Simulation summary

C₆H₁₈I₆N₂Pb (P2₁/c, no. 14) by r2SCAN+rVV10 → elastic stiffness constant C11 20.4 GPa, elastic stiffness constant C12 7.1 GPa, elastic stiffness constant C13 12.3 GPa, elastic stiffness constant C22 26.2 GPa, elastic stiffness constant C23 13.6 GPa, elastic stiffness constant C33 18.4 GPa